DFT results

r2SCAN+D4 predicts that Cu2CdO4 (space group I41/amd, no. 141) has a ΔHf of -0.81 eV per atom.
HSEsol+SOC predicts that rutile-type tungsten(IV) oxide (-0.5% biaxial strain in the (100) plane) has a computed electronic band gap of 0.00 eV.
PET-OMAD-S (machine-learned potential) gives SrAg2Sn2 (space group I4/mmm) a ΔHf of -0.39 eV per atom.
PBEsol predicts that MgHg4STe4 (space group I-4m2, no. 119) (+0.75% biaxial strain in the (001) plane) has a computed electronic band gap of 0.00 eV.